First-principles data

crystal & space group & system & theory & remark & result \\
\hline
CaPdNiAl5 & Imm2 & neutral Ca vacancy, 32-atom cell, from the pure elements & r²SCAN+rVV10 & doubtful: it includes the strain energy of another functional's geometry & E_f 3.8 eV \\
MoTaW2 & Fm-3m, cubic & neutral Vac_W defect, 32-atom supercell, referenced to the pure elements & HSE06 hybrid DFT & doubtful: it includes the strain energy of another functional's geometry & E_f 4.0 eV \\
Pd7Ru & Fm-3m, cubic & Mn_Ru defect, sublattice concentration 1/4 & MACE-MPA-0 (machine-learned potential) & - & substitutional energy -1.7 eV \\
IrNi3(110) & P4/mmm, tetragonal & thickness t = 9.2 Å & r2SCAN meta-GGA & - & near-Fermi-level density of states (DOS, window half-width ≈ 0.2 eV) 1.219 states/eV per atom; spin polarization near the Fermi level -50.13 %; largest local magnetic moment (spin contribution) 1.155 μB \\
AlIr2Mn2Ti2Zn & P-4m2, tetragonal & neutral Vac_Al defect, 32-atom supercell, referenced to the pure elements & r²SCAN+rVV10 & doubtful: it includes the strain energy of another functional's geometry & E_f 2.7 eV \\
Au2PdSb2Sn2(110) & C2/m, monoclinic & thickness t = 7.9 Å & HISS+SOC & - & near-Fermi-level density of states (DOS, window half-width ≈ 0.2 eV) 0.259 states/eV per atom \\
AsCu3S4 & P-43m, cubic & - & HSE12 & - & near-Fermi-level density of states (DOS, window half-width ≈ 0.4 eV) 0.094 states/eV per atom \\
In2Au4SbBi & I4/mmm & - & r²SCAN-L & - & near-Fermi-level density of states (DOS, window half-width ≈ 0.4 eV) 0.421 states/eV per atom \\
Hf2V3Co & R-3m & - & rev-vdW-DF2 & - & near-Fermi-level density of states (DOS, window half-width ≈ 0.4 eV) 1.024 states/eV per atom \\
AsSbTe3 & Pnma, orthorhombic & - & HSE06+D3 & - & theoretical electronic band gap 0.8 eV \\
BaPtGa2 & R-3m & - & DFT (PBEsol) & - & heat of formation -0.7 eV/atom \\
PdRh4Ti5(110) & P4/mmm, tetragonal & thickness t = 8.2 Å & r2SCAN meta-GGA & - & work function 4.2 eV \\
Br2IZr & Amm2, orthorhombic & Te_I defect, sublattice concentration 1/8 & r²SCAN+D3(BJ) & - & substitutional energy 0.6 eV \\
alpha-vanadium pentoxide & - & Fe_V defect, sublattice concentration 1/8 & DFT (PBEsol) & doubtful: the cell isn't fully relaxed & total spin magnetic moment of the cell 3 μB; largest local magnetic moment (spin contribution) 1.783 μB \\
RbAuBr4 & P21/c & (001) surface, 17.5 Å film & HSE06 hybrid DFT & - & avg. NN distance r_NN 2.638 angstrom; slab thickness d between the centres of the outermost atoms 16.67 angstrom; closest atom–atom distance 2.433 angstrom \\
As3Ba2Pd3 & Immm, orthorhombic & - & r2SCAN meta-GGA & - & lattice constant a 4.462 angstrom; lattice constant b 4.519 angstrom; c-axis length 36.20 angstrom \\
barium disilicide & P6/mmm, hexagonal & Zn_Si defect, sublattice concentration 1/24 & HSE06 hybrid DFT & - & substitutional energy -0.9 eV \\
potassium magnesium chloride & P4/mbm, tetragonal & neutral Vac_K defect, calculated in a cell of 40 atoms & TASK & - & theoretical largest spacing between adjacent energy levels near the Fermi level 7.575 eV; theoretical HOMO-LUMO gap 0.000 eV \\
MgCu2SiS2Se2 & C2 & neutral Mg interstitial, 32-atom cell & MVS & - & theoretical largest spacing between adjacent energy levels near the Fermi level 1.438 eV; theoretical HOMO-LUMO gap 1.438 eV \\
Co5MoNbW & Amm2, orthorhombic & neutral Mo_W defect, calculated in a cell of 32 atoms & HSE06 hybrid DFT & - & near-Fermi-level density of states (DOS, window half-width ≈ 0.4 eV) 0.458 states/eV per atom; spin polarization near the Fermi level 2.11 %; total spin magnetic moment of the cell 26.06 μB; largest local magnetic moment (spin contribution) 1.875 μB \\
Sc6AsP2Sb3 & C2/m & - & DFT (PBEsol) & - & near-Fermi-level density of states (DOS, window half-width ≈ 0.4 eV) 0.276 states/eV per atom; arithmetic mean of the Voigt and Reuss shear moduli 45.75 GPa; modulus of elasticity (Hill average) 116.5 GPa; highest Gamma-point phonon wavenumber of the calculated cell 301.9 cm-1; E_mix (ref. Sc2AsSb and Sc2PSb, both R-3m) 2.131 meV per atom; VRH Poisson's ratio 0.273 \\
AuCu2Zn & P4/mmm & In substituting for Zn, 1 in 8 & DFT (PBEsol) & - & near-Fermi-level density of states (DOS, window half-width ≈ 0.4 eV) 0.307 states/eV per atom \\
V3B2 & P4/mbm & Br substituting for B, 1 in 12 & PET-MAD-S 1.6 (machine-learned potential) & - & substitutional energy 4.7 eV \\
Mo3S3Se5V & P3m1, trigonal & As_Se defect (site 4 of 5), sublattice concentration 1/15 & r²SCAN+D3(BJ) & - & substitutional energy 1.6 eV \\